DFT results

[GGA-PBEsol] rhombohedral LaGaO3 (R-3c), +1.5% biaxial strain in the (0001) plane: calculated bandgap energy = 3.41 eV [measured: unstrained LaGaO3 (orthorhombic perovskite, Pnma): band gap 4.4 eV]
[GGA-PBE] Ag5PdSn2 (Pmm2): cell parameter a = 4.779 Å, b lattice parameter = 5.966 Å, lattice parameter c = 5.265 Å, D_calc = 9.769 g/cc, ⟨dNN⟩ = 2.902 Å
[optB86b-vdW] C36 TaCo2 (P6_3/mmc): density of states N(E) averaged over approximately EF ± 0.4 eV = 1.381 states/eV per atom, largest local magnetic moment (spin contribution) = 0.004 μB
[GW (G0W0 from PBE)] thortveitite-type In2Ge2O7 (C2/m), 10 GPa: calculated bandgap energy = 3.92 eV [measured: In2Ge2O7 (C2/m) at ambient pressure: band gap 4.43 eV]
[GGA-PBE] Sr3CaSe4 (Cmmm): cell volume per atom = 30.1 Å^3/atom
[GGA-PBEsol] In2GaAlO4 (P-3m1): modulus of rigidity (Hill average) = 84.82 GPa, Young's modulus (Voigt–Reuss–Hill average) = 214.8 GPa, elastic stiffness constant C11 = 286.6 GPa, elastic stiffness constant C12 = 90.22 GPa, elastic stiffness constant C13 = 53.76 GPa, elastic stiffness constant C33 = 417.0 GPa
[GGA-PBE] ScTaO4 (Cmmm) (remark: doubtful): conduction-band effective mass = 0.88 m₀
[SevenNet-0 (machine-learned potential)] WReS4, 2D sheet, both in-plane lattice constants changed by +2%: elastic strain energy = 10.03 meV atom⁻¹, avg. in-plane σ2D (tension > 0) = 2.613 N/m
[SevenNet-l3i5 (machine-learned potential)] Sn2SiGe3 (P3m1): formation energy = 0.07 eV atom⁻¹
[r²SCAN] Hf2VWMn4 (R-3m) (remark: doubtful: it includes the strain energy of another functional's geometry): formation energy = 0.02 eV atom⁻¹
[rev-vdW-DF2] FeB-type TiSi, +3% isotropic strain within the (001) plane: density of states N(E) averaged over approximately EF ± 0.2 eV = 0.314 states/eV per atom
[PET-OMat-S (machine-learned potential)] Au3PS3 (R3c): compression modulus = 31 GPa